Simulation summary

r²SCAN gives a Zn atom (bonded to 3 O; 3.17 Å from the defect) at an O vacancy holding one H (charge +1; as H on metal; the missing O was bonded to 2 Ga and 1 Zn; nearest metals Ga at 1.9 Å, Zn at 2.7 Å, Ga at 3.1 Å, Zn at 3.2 Å and Ga at 3.3 Å) in amorphous InGaZnO4 of low density (5.24 g/cm³) (remark: such values missed their lab check; a learned potential made the glass) a ⁶⁷Zn quadrupolar coupling constant C_Q of 47.7 MHz and a ηQ of 0.49.
ωB97X-D3(BJ) predicts that the transition state of the gas-phase oxidative addition CoCp(CO) + CH3OH → CoH(CH3O)Cp(CO) (on the triplet surface) has a breaking O–H bond length of 1.64 Å, a Mayer bond order (MBO) of the O–H bond being broken of 0.17, a distance between the Co and O atoms of the bond being made of 1.90 Å, a BO_Mayer(Co–O) of the forming bond of 0.75, a distance between the Co and H atoms of the bond being made of 1.46 Å and a BO_Mayer(Co–H) of the forming bond of 0.67.
LDA predicts that magnesium-doped ZrO2 in the polar Pca2_1 phase, Mg on 3.12% of cation sites with compensating V_O on 1.56% of O sites (on a (001) polar-phase template at +2% epitaxial strain, in its own energetically favored orientation, one Zr31MgO63 quasirandom configuration) (remark: not checked against measurements) has a shortest lattice parameter of the pseudocubic cell of 4.949 Å, an intermediate-length cell edge in the pseudocubic setting of 5.115 Å and a largest pseudocubic lattice parameter of 5.307 Å.
ωB97X-D3(BJ) gives the gas-phase reaction Hf(CH3O)(MeCp)2(CH3) + HOSiH2OSiH2OH → Hf(OSiH2OSiH2OH)(CH3O)(MeCp)(CH3) + MeCpH (second reactant: a molecular model of a pair of neighbouring silanols; surface modeled: silica; MeCpH: 1-methylcyclopentadiene) an interatomic distance R(H-C) of the newly created bond in the second product of 1.11 Å and a Mayer bond order of the new H-C bond in the second product of 0.92.
rev-vdW-DF2//r²SCAN+rVV10 predicts that the removal of one surface atom as GeO(g) on Ge(100) slab with O surface coverage of 12.5 atoms per square nanometre, built from the bare p(2×2) surface with buckled dimers (periodic surface cell, 1.28 nm² in area) (remark: not checked against measurements; a rebuilt layer, which a real surface needn't reach; an upper bound) has an E_rem, lowest value among the sites found, any ligands sourced from the surface of 2.37 eV.
HSE06-D3//r²SCAN+rVV10 predicts that AlCl3 on hydroxylated β-Ga2O3(010) with 5.8 μ1-OH and 5.8 bridging OH per nm² (molecularly adsorbed at 0.73 per nm²) (remark: not checked against measurements; at best metastable, as a reacted form is lower in r2SCAN+rVV10) has an adsorption energy using one-half the total energy of free Al2Cl6 as the zero of -1.92 eV.
transition-state theory on HSE06-D3(BJ)//r²SCAN+rVV10 gives tetrakis(dimethylamido)hafnium adsorbed on a full inhibitor layer of HCOOH (bound by HCOOH + OH* → CHO2* + H2O; 4.1 per nm²), less one molecule per cell, on OH-terminated amorphous SiO2 (4.1 OH nm⁻²) (surface cell area 1.45 nm², p = 10 Pa) (remark: not checked against measurements; one patch of a glass that a learned potential made; the slab has a lower form; with estimated vibrations) a base-10 logarithm of the equilibrium fractional coverage of the intact adsorbate at 250 °C, without reactions of -9.8.
RPBE//r²SCAN+rVV10 predicts that the reaction Ge2H6(g) → GeH3* + GeH3* (dissociative adsorption; GeH3 goes to the Ge atom and GeH3 to the Si atom) at neighbouring atoms of two dimers in one row (bare Si and bare Ge) on otherwise hydrogen-covered silicon (001)-(2×1) surface (slab model with a 2.36 nm² lateral cell) (remark: not checked against measurements) has an adsorption energy before reaction (negative if bound) of -0.11 eV and a reaction energy ΔE, separated reactants → product of -1.85 eV.
r²SCAN gives Gd-doped wurtzite GaN with Gd on 33.3% of cation sites (stress-free, single Ga32Gd16N48 special quasirandom structure, collective polarization reversal through the hexagonal-BN-like intermediate) a Ps along c (ΔP/2) of 107.2 μC/cm2.
r²SCAN gives an In atom (with a share of the trapped electrons; neighbours O at 2.11, 2.14, 2.26 and 2.27 Å; nearest metal In at 3.11 Å; 1.75 Å from the defect) at an O vacancy holding one H (charge -1; as H on metal; the missing O was bonded to 4 In; nearest metals In at 1.7 Å, In at 1.9 Å, In at 2.2 Å, In at 3.1 Å and In at 3.7 Å) in a-In–Ga–Zn–O with cation ratio In:Ga:Zn = 10:1:1 (remark: a learned potential made the glass; it may ionize in a larger cell; metals trap two of the electrons, and in HSE06 such forms are almost never as stable as charge +1) an additional s electron count in the atom's sphere compared with its defect-free value of 0.15.
r²SCAN with HSE06 band edges + a polaron self-interaction correction predicts that a substitutional boron impurity at the hafnium site (B_Hf) in monoclinic HfO2 (at the chemical-potential limit giving the lowest formation energy, Δμ(B) = -4.8 eV, Δμ(Hf) = -9.21 eV (elemental references)) (remark: not checked against measurements) has an E_form at the VBM (q = 0) of 2.90 eV.
r²SCAN ΔSCF on r²SCAN+rVV10 geometries gives an I atom (bonded to 4 F, and to Cu of the surface) of intact adsorbed IF5 on pristine copper (111) substrate (coverage 1.14 × 10¹⁴ cm⁻²) (remark: its lab check passed, but had no case like this; partly dissociated, with a bond stretched by over 18%) an I 3d5/2 binding energy (referenced to the Fermi level, calibrated to one measured line) of 622.53 eV.